DFT results

Formula & Case & Theory & Remark & Ga 2p binding energy relative to the average for gallium in the defect-free film [eV] \\
\hline
a-InGaZnO₄ (cooling rate 270 K/ps) & Ga atom (neighbours O at 1.81, 1.90, 1.93, 1.97 and 2.12 Å; nearest metal Ga at 2.86 Å), quenched structure 5, no defects & HSE06 ΔSCF on r²SCAN geometries & not checked against measurements; a learned potential made the glass & -0.38 \\